amorphous InGaZnO4, O atom (bonded to 2 In, 1 Ga and 1 Zn; 3.49 Å from the defect) at interstitial H (charge +1; as a hydroxyl; nearest metals Ga at 2.5 Å, Zn at 2.6 Å, Zn at 2.7 Å, In at 2.7 Å and Zn at 3.1 Å) by r²SCAN (remark: not checked against measurements; a learned potential made the glass; without the cell's charged background, about 0.2 eV higher per unit of positive charge; with the core hole its sign may differ) -> O 1s binding energy shift without final-state effects, relative to the O average in the defect-free film 0.06 eV, O 1s BE shift (initial state only, same atom, defective minus pristine) 0.11 eV